compound	space group	functional	ΔH_f [eV/atom]
Al2FeSc8	C2/m, No. 12	r2SCAN	-0.2
Pt4Cu3B3	I-43d	r2SCAN	-0.2